{"compound": "MnFeCo2", "space_group": "Cmm2, #35", "method": "revPBE", "remark": "doubtful: it includes the strain energy of another functional's geometry", "E_f [eV per atom]": 0.1}